## LiBiSiO4 [Pnma], gap: HSE06, wavelength: 589, thickness: 500
r2SCAN with spin-orbit coupling, by independent particles and with the shift to HSE06's gap, at 589 nm results
refractive index at 589 nm including spin-orbit coupling (for photon energies below the direct gap): 2.07
birefringence Δn at 589 nm for a photon energy below the direct gap with spin-orbit coupling included: 0.084